Calculated properties

At the hybrid DFT (HSE06) level, Sr₃Ta₂O₈ in R3̄m, rhombohedral shows a calculated band gap of 5.7 eV.

According to DFT (r2SCAN), Sc2GeO5 in C2/c has a density of 4.04 g/cm³, an energy above competing phases of 44 meV/atom and a cohesive energy of 6.34 eV/atom.

According to r²SCAN+rVV10, P2TeSe2 in C2/m has a net moment of 0.0 μB/atom.

At the DFT (r2SCAN) level, tetragonal Ni₃P shows a root-mean-square Fermi velocity of 2.28 10⁵ m/s, a plasma frequency along a of 2.04 eV, a plasma frequency along b of 2.04 eV and a plasma frequency along c of 3.49 eV.